| crystal | case | method | remark | difference in gas-referenced transition-state energy between the covered and clean surfaces (covered − clean) [eV] |
|---|---|---|---|---|
| the reaction Ru(EtCp)(dmpd)* + O* → Ru(CH3C(CH)CHC(CH2)CH3)(EtCp)* + OH* on Ru(10-15) precovered with 5.9 O per nm² | 1.69 nm² cell, dmpd: 2,4-dimethylpentadienyl | rev-vdW-DF2 | this method missed its lab check on clean surfaces' barriers; the barrier may be far too high, as the path may not begin at the reactant's lowest pose; the layer rearranges into a higher form than its reference, and a lower one may exist; the search may have missed a lower arrangement of the layer; the clean surface's cell may differ in width; it binds differently on the clean surface | 3.66 |